With r2SCAN meta-GGA, we obtain for GeSb2Se2Te2 (space group R-3m) (-1% biaxial strain in the (10-10) plane) (remark: without LO-TO splitting) a highest zone-center phonon frequency of 177 cm-1.

With DFT (PBEsol), we obtain for Ba2SrRuO6 (space group I4/m) (-1% biaxial strain in the (001) plane) (remark: not the ground state; without LO-TO splitting) a highest zone-center phonon frequency of 736 cm-1.

Calculations on AgCu₈ (space group I4/mmm, #139) (+0.8% biaxial strain parallel to (001)) with EAM (force field) (remark: without LO-TO splitting) yield a highest zone-center phonon frequency of 257 cm-1.

With MACE-MPA-0 (machine-learned potential), we obtain for InNbO₃ (space group R3m, #160) (remark: without LO-TO splitting) a highest zone-center phonon frequency of 543 cm-1.

Calculations on Al₂NP (space group Pmn2₁, #31) (at a pressure of 12 GPa) with r2SCAN meta-GGA (remark: without LO-TO splitting) yield a highest zone-center phonon frequency of 698 cm-1.

With HSE06 hybrid DFT, we obtain for HfRuCoAl (space group F4̄3m, #216) (remark: without LO-TO splitting) a highest zone-center phonon frequency of 297 cm-1.

Calculations on WGe (space group P2₁3, #198) ([111] axis strained uniaxially by -4.5%) with DFT (PBEsol) (remark: without LO-TO splitting) yield a highest zone-center phonon frequency of 322 cm-1.

With MACE-MPA-0 (machine-learned potential), we obtain for AuIn (space group Pm-3m) (remark: without LO-TO splitting) a highest zone-center phonon frequency of 74 cm-1.

With PET-OMAD-S (machine-learned potential), we obtain for MoN (space group P63/mmc) (+2.4% biaxial strain in the (10-10) plane) (remark: without LO-TO splitting) a highest zone-center phonon frequency of 575 cm-1.

Calculations on MgCdZnO₃ (space group P3̄m1, #164) with SevenNet-l3i5 (machine-learned potential) (remark: without LO-TO splitting) yield a highest zone-center phonon frequency of 529 cm-1.

With EAM (force field), we obtain for CoCu₂ (space group P6̄2m, #189) (remark: without LO-TO splitting) a highest zone-center phonon frequency of 267 cm-1.

Calculations on MgPt₂In (space group Fm3̄m, #225) with DFT (PBEsol) (remark: without LO-TO splitting) yield a highest zone-center phonon frequency of 264 cm-1.

With SevenNet-0 (machine-learned potential), we obtain for HfAgGa (space group P6̄m2, #187) (remark: without LO-TO splitting) a highest zone-center phonon frequency of 191 cm-1.

Calculations on Y6BiO12 (space group R-3) (-0.8% uniaxial strain along [0001]) with MACE-MPA-0 (machine-learned potential) (remark: without LO-TO splitting) yield a highest zone-center phonon frequency of 607 cm-1.

Calculations on In3Bi2 (space group P-3m1) (on the lattice of In3Sb2) with MACE-MPA-0 (machine-learned potential) (remark: without LO-TO splitting) yield a highest zone-center phonon frequency of 101 cm-1.

With HSE06 hybrid DFT, we obtain for TaTiZnGa (space group I-4m2) (remark: without LO-TO splitting) a highest zone-center phonon frequency of 273 cm-1.

With r2SCAN meta-GGA, we obtain for TiWVC3 (space group P3m1) (+0.5% biaxial strain in the (10-10) plane) (remark: without LO-TO splitting) a highest zone-center phonon frequency of 677 cm-1.

Calculations on Si₃CGe₂ (space group I4̄m2, #119) ([110] axis strained uniaxially by -2.4%) with GFN1-xTB (tight binding) (remark: without LO-TO splitting) yield a highest zone-center phonon frequency of 465 cm-1.

With PET-OMat-S (machine-learned potential), we obtain for Rh₅Au (space group P4/mmm, #123) (remark: without LO-TO splitting) a highest zone-center phonon frequency of 220 cm-1.

With PET-MAD-S 1.6 (machine-learned potential), we obtain for ZrTaIr6 (space group P4/mmm) (remark: without LO-TO splitting) a highest zone-center phonon frequency of 219 cm-1.

Calculations on Ge₅SnS₅Te (space group P3m1, #156) (-3.6% biaxial strain parallel to (0001)) with r2SCAN+rVV10 (remark: doubtful: it relaxed to a cell whose proportions differ from the given one's by over 8%; without LO-TO splitting) yield a highest zone-center phonon frequency of 363 cm-1.

With vdW-DF2, we obtain for MgCuAl (space group Imma, #74) (remark: without LO-TO splitting) a highest zone-center phonon frequency of 396 cm-1.

With HSE06 hybrid DFT, we obtain for Mo₂Cr₃Fe (space group R3̄m, #166) (under uniaxial strain of +3% in the [112̄0] direction, other dimensions fixed) (remark: without LO-TO splitting) a highest zone-center phonon frequency of 339 cm-1.

With PET-OMAD-S (machine-learned potential), we obtain for LuWO₄ (space group P2/c, #13) (at a pressure of 20 GPa) (remark: without LO-TO splitting) a highest zone-center phonon frequency of 815 cm-1.

With DFT (PBEsol), we obtain for MoAl (space group Pmma, #51) (remark: without LO-TO splitting) a highest zone-center phonon frequency of 364 cm-1.

Calculations on HgZn3Se2Te2 (space group P3m1) with DFT (PBEsol) (remark: without LO-TO splitting) yield a highest zone-center phonon frequency of 214 cm-1.

With MACE-MPA-0 (machine-learned potential), we obtain for ZrCuPdAu (space group Pmmm) (remark: doubtful: it relaxed to a cell whose proportions differ from the given one's by over 8%; without LO-TO splitting) a highest zone-center phonon frequency of 163 cm-1.

Calculations on CsRbGeCl4 (space group I4mm) (+1% uniaxial strain along [110]) with DFT-LDA (remark: without LO-TO splitting) yield a highest zone-center phonon frequency of 215 cm-1.

Calculations on Y3Au2Ga (space group P4/mmm) with r2SCAN meta-GGA (remark: without LO-TO splitting) yield a highest zone-center phonon frequency of 170 cm-1.

Calculations on ordered RbKSe₀.₅S₀.₅ (space group Pmn2₁, #31) (+0.5% biaxial strain parallel to (010)) with r2SCAN meta-GGA (remark: without LO-TO splitting) yield a highest zone-center phonon frequency of 186 cm-1.

With SG4, we obtain for ordered MgSi₀.₅Ge₀.₅Bi₂ (space group I4̄, #82) (lattice parameters set to Mg₂SiGeSb₄ values) (remark: without LO-TO splitting) a highest zone-center phonon frequency of 330 cm-1.

With r2SCAN meta-GGA, we obtain for IrAg₂CuAl₄ (space group P3m1, #156) ([112̄0] axis strained uniaxially by +0.8%) (remark: without LO-TO splitting) a highest zone-center phonon frequency of 378 cm-1.